{"formula": "clean W(110) surface", "case": "reaction Hf(MeCp)2Me(OMe) → Hf(MeCp)2(OMe)* + Me* (Hf(MeCp)2Me(OMe) = methoxo(methyl)bis(methylcyclopentadienyl)hafnium) at a full inhibitor layer of ethanol (bound by EtOH → C2H5O* + ½ H2; 6.7 per nm²), surface cell area 1.48 nm², p = 10 Pa", "xc": "transition-state theory on rev-vdW-DF2//r2SCAN+rVV10", "remark": "not checked against measurements; a product has no bond to the surface, and might desorb; an unconfirmed saddle; the inhibitors move aside, over an unknown barrier; with estimated vibrations", "log10 of the net rate per site in s⁻¹ at 150 °C, for this reaction in the absence of competing ones": -30.8, "log10 of the net rate per site in s⁻¹ at 250 °C, for this reaction in the absence of competing ones": -25.9, "log10 of the net rate per site in s⁻¹ at 350 °C, for this reaction in the absence of competing ones": -22.6}
{"formula": "methylated amorphous SiO2 as a model for SiOCH, with 2.8 Si–CH3 nm⁻² and 1.4 OH nm⁻²", "case": "reaction O-H* + Ru(tmm)(CO)3 → O-Ru(CO)3(tmm·H)* (Ru(tmm)(CO)3 = tricarbonyl(trimethylenemethane)ruthenium) at a full inhibitor layer of 1,3-dimethylimidazol-2-ylidene (bound by IMe + H* → C5H9N2*; 0.7 per nm²), surface cell area 1.45 nm², p = 10 Pa", "xc": "transition-state theory on HSE06-D3(BJ)//r2SCAN+rVV10", "remark": "not checked against measurements; from a constrained structure, not a true saddle; one patch of a glass that a learned potential made; the product can fall back, so it assumes a further step that takes 1 s; the slab may have a lower form; the true top may be higher; with estimated vibrations", "log10 of the net rate per site in s⁻¹ at 150 °C, for this reaction in the absence of competing ones": -10.3, "log10 of the net rate per site in s⁻¹ at 250 °C, for this reaction in the absence of competing ones": -11.0, "log10 of the net rate per site in s⁻¹ at 350 °C, for this reaction in the absence of competing ones": -11.4}
{"formula": "Cu2O(100) with 5.6 bridging OH per nm² (a model of copper's native oxide)", "case": "reaction MoOCl4 → MoOCl3* + Cl*, 1.43 nm² cell, gas at 10 Pa", "xc": "transition-state theory on HSE06-D3(BJ)//r2SCAN+rVV10", "remark": "r2SCAN+rVV10 missed its lab check on sticking probabilities; a spin crossing wasn't calculated; an electron probably moves on adsorption; its electronic state is in doubt; the product can fall back, so it assumes a further step that takes 1 s", "log10 of the net rate per site in s⁻¹ at 150 °C, for this reaction in the absence of competing ones": -6.1, "log10 of the net rate per site in s⁻¹ at 250 °C, for this reaction in the absence of competing ones": -4.9, "log10 of the net rate per site in s⁻¹ at 350 °C, for this reaction in the absence of competing ones": -4.1, "log10 of the net rate per site in s⁻¹ at 450 °C, for this reaction in the absence of competing ones": -3.5}
{"formula": "a-Al2O3 with a surface OH coverage of 7.2 per nm²", "case": "reaction MoCp2H2 → MoH(C5H5)2* + H* (MoCp2H2 = bis(cyclopentadienyl)dihydridomolybdenum), surface cell area 1.11 nm², p = 10 Pa", "xc": "transition-state theory on rev-vdW-DF2//r2SCAN+rVV10", "remark": "this method missed its lab check on sticking probabilities; one patch of a glass that a learned potential made; the product can fall back, so it assumes a further step that takes 1 s; the slab has a lower form; with estimated vibrations", "log10 of the net rate per site in s⁻¹ at 150 °C, for this reaction in the absence of competing ones": -23.5, "log10 of the net rate per site in s⁻¹ at 250 °C, for this reaction in the absence of competing ones": -21.7, "log10 of the net rate per site in s⁻¹ at 350 °C, for this reaction in the absence of competing ones": -20.4, "log10 of the net rate per site in s⁻¹ at 450 °C, for this reaction in the absence of competing ones": -19.5}
{"formula": "clean Mo(110) surface", "case": "reaction Mo(NtBu)2(NMe2)2 → Mo(NtBu)(NMe2)2* + NtBu* (Mo(NtBu)2(NMe2)2 = bis(tert-butylimido)bis(dimethylamido)molybdenum) at a full inhibitor layer of ethanol (bound by EtOH → C2H5O* + ½ H2; 5.9 per nm²), less one molecule per cell,, surface cell area 1.54 nm², p = 10 Pa", "xc": "transition-state theory on rev-vdW-DF2//r2SCAN+rVV10", "remark": "not checked against measurements; a higher saddle may lie on the way; a lower path may exist; a product has no bond to the surface, and might desorb; from a constrained structure, not a true saddle; the product can fall back, so it assumes a further step that takes 1 s; the reference layer relaxed to a lower form; with estimated vibrations", "log10 of the net rate per site in s⁻¹ at 150 °C, for this reaction in the absence of competing ones": -51.7, "log10 of the net rate per site in s⁻¹ at 250 °C, for this reaction in the absence of competing ones": -45.5, "log10 of the net rate per site in s⁻¹ at 350 °C, for this reaction in the absence of competing ones": -41.3}
{"formula": "bare Ru(0001)", "case": "reaction [C5H7O2]* + Ru(PhEt)(Et-chd) → [C5H7O2]Ru(PhEt)* + Et-chd (Ru(PhEt)(Et-chd) = (1-ethyl-1,4-cyclohexadiene)(ethylbenzene)ruthenium) at a full inhibitor layer of acetylacetone (enol) (bound by Hacac → C5H7O2* + ½ H2; 2.5 per nm²), less one molecule per cell,, 1.57 nm² cell, gas at 10 Pa", "xc": "transition-state theory on rev-vdW-DF2//r2SCAN+rVV10", "remark": "not checked against measurements; from a constrained structure, not a true saddle; other bonds change too; the constraint may raise the top; the true top may be higher; with estimated vibrations", "log10 of the net rate per site in s⁻¹ at 150 °C, for this reaction in the absence of competing ones": -16.8, "log10 of the net rate per site in s⁻¹ at 250 °C, for this reaction in the absence of competing ones": -13.6, "log10 of the net rate per site in s⁻¹ at 350 °C, for this reaction in the absence of competing ones": -11.4}
{"formula": "amorphous Si3N4 with 4.3 NH2 and 4.3 NH per nm²", "case": "reaction N-H* + Hf(MeCp)2Me(OMe) → N-Hf(MeCp)2(OMe)* + CH4 (Hf(MeCp)2Me(OMe) = methoxo(methyl)bis(methylcyclopentadienyl)hafnium) at a full inhibitor layer of acetylacetone (enol) (bound by Hacac + NH2* → C5H7O2* + NH3; 3.4 per nm²), less one molecule per cell,, 1.16 nm² cell, gas at 10 Pa", "xc": "transition-state theory on r2SCAN+rVV10", "remark": "not checked against measurements; an unconfirmed saddle; its edge-sharing tetrahedra may be unusually reactive; one patch of a glass that a learned potential made; the separated products may be too high; the slab has a lower form; with estimated vibrations", "log10 of the net rate per site in s⁻¹ at 150 °C, for this reaction in the absence of competing ones": -21.2, "log10 of the net rate per site in s⁻¹ at 250 °C, for this reaction in the absence of competing ones": -18.1, "log10 of the net rate per site in s⁻¹ at 350 °C, for this reaction in the absence of competing ones": -15.9}
{"formula": "a-HfO2 with a surface OH coverage of 6.7 per nm²", "case": "reaction OH* + toluidine → C7H8N* + H2O (toluidine = p-toluidine), surface cell area 1.19 nm², p = 10 Pa", "xc": "transition-state theory on r2SCAN+rVV10", "remark": "this method missed its lab check on sticking probabilities; one patch of a glass that a learned potential made; with estimated vibrations", "log10 of the net rate per site in s⁻¹ at 150 °C, for this reaction in the absence of competing ones": -6.6, "log10 of the net rate per site in s⁻¹ at 250 °C, for this reaction in the absence of competing ones": -3.0, "log10 of the net rate per site in s⁻¹ at 350 °C, for this reaction in the absence of competing ones": -2.2, "log10 of the net rate per site in s⁻¹ at 450 °C, for this reaction in the absence of competing ones": -1.7}
{"formula": "O-covered TiN(111) (1 ML O in the sites the next N layer would occupy), 1/3 of the O carrying H", "case": "reaction O-H* + RuCp2 → O-Ru(C5H5)* + CpH (RuCp2 = bis(cyclopentadienyl)ruthenium), surface cell area 0.93 nm², p = 10 Pa", "xc": "transition-state theory on optB88-vdW//r2SCAN+rVV10", "remark": "r2SCAN+rVV10 missed its lab check on sticking probabilities; the path was followed in a higher electronic state", "log10 of the net rate per site in s⁻¹ at 150 °C, for this reaction in the absence of competing ones": -14.1, "log10 of the net rate per site in s⁻¹ at 250 °C, for this reaction in the absence of competing ones": -11.3, "log10 of the net rate per site in s⁻¹ at 350 °C, for this reaction in the absence of competing ones": -9.4, "log10 of the net rate per site in s⁻¹ at 450 °C, for this reaction in the absence of competing ones": -8.0}
{"formula": "clean Cu(111) surface", "case": "reaction Ta(NMe2)5 → C10H29N5Ta* + H* (by C-H scission; Ta(NMe2)5 = pentakis(dimethylamido)tantalum), surface cell area 0.88 nm², p = 10 Pa", "xc": "transition-state theory on optB88-vdW//r2SCAN+rVV10", "remark": "r2SCAN+rVV10 missed its lab check on sticking probabilities; assumes that the H is carried off; crowded by its periodic images", "log10 of the net rate per site in s⁻¹ at 150 °C, for this reaction in the absence of competing ones": 4.0, "log10 of the net rate per site in s⁻¹ at 250 °C, for this reaction in the absence of competing ones": 4.0, "log10 of the net rate per site in s⁻¹ at 350 °C, for this reaction in the absence of competing ones": 3.5, "log10 of the net rate per site in s⁻¹ at 450 °C, for this reaction in the absence of competing ones": 3.0}
{"formula": "hydroxylated (-111) surface of monoclinic ZrO2, with 4.5 bridging OH groups per nm²", "case": "reaction O-H* + Hf(NMe2)4 → O-Hf(NMe2)3* + HNMe2 (Hf(NMe2)4 = tetrakis(dimethylamido)hafnium) at a full inhibitor layer of acetic acid (bound by AcOH + OH* → C2H3O2* + H2O; 4.5 per nm²), less one molecule per cell,, surface cell area 1.33 nm², p = 10 Pa", "xc": "transition-state theory on rev-vdW-DF2//r2SCAN+rVV10", "remark": "not checked against measurements; from a constrained structure, not a true saddle; with estimated vibrations", "log10 of the net rate per site in s⁻¹ at 150 °C, for this reaction in the absence of competing ones": 1.0, "log10 of the net rate per site in s⁻¹ at 250 °C, for this reaction in the absence of competing ones": -0.8, "log10 of the net rate per site in s⁻¹ at 350 °C, for this reaction in the absence of competing ones": -1.9}